r²SCAN gives rhombohedral UAu2Sn in R-3m (uniaxial strain ∥ [1-100]: +2.25%) a density of states within about 0.4 eV of the Fermi energy of 0.528 states/eV per atom and a largest local magnetic moment (spin contribution) of 2.404 μ_B.